According to r2SCAN meta-GGA, an isolated Si impurity in Cu3Ti-type Cu3Sn (remark: it replaces Sn; with a chemical potential of 0.0 eV for the replaced atom) has a heat of solution ΔH_sol from the pure element of -0.04 eV.